Calculated properties

r²SCAN run on WCrGe (I4/mmm, #139) finished: density = 11.21 g/cm³, energy above competing phases = 138 meV/atom, cohesive energy = 4.98 eV/atom, states at Fermi level = 0.28 per eV per atom
r²SCAN run on Pa3N4Te (R-3m, #166) finished: volume = 17.4 Å³/atom
r2SCAN+rVV10 run on NaSc2Zr2C3Cl2 (R-3m, #166) finished: bulk modulus = 112 GPa
r²SCAN run on NbW2C3 (P-62m, #189), O at infinite dilution finished: heat of solution of O on C's site = -3.69 eV, heat of solution of O on C's site at saturation = -0.14 eV, change of volume by one atom of O on C's site = -0.5 Å³
r2SCAN+rVV10 run on ordered Mg4.5Zn1.5As2Te3 (P3m1, #156), (10-11) facet (remark: may be polar) finished: surface energy = 0.74 J/m2
r²SCAN run on Co2Ni (P-3m1, #164) finished: largest atomic moment = 1.93 μB, magnetisation = 1.57 T, size of the spin polarisation at Fermi level = 59 %, lead of parallel spins over the best other order = 15 meV per magnetic atom
r²SCAN run on Y4GaTe3 (Cmcm) finished: shear modulus = 37 GPa, Young's modulus = 93 GPa
HSEsol run on La3GdW6O24 (P1) finished: formation energy = -2.72 eV/atom
r²SCAN run on LuNiAs (F-43m, #216) finished: volume = 17.6 Å³/atom
r²SCAN run on Ba4PbZn2Ge3O14 (P21) finished: formation energy = -2.22 eV/atom
HSE run on TlReTcO8 (P-1, #2) finished: calculated band gap = 2.92 eV
HSE run on AcInN2 (Pna2_1, #33) finished: calculated band gap = 1.68 eV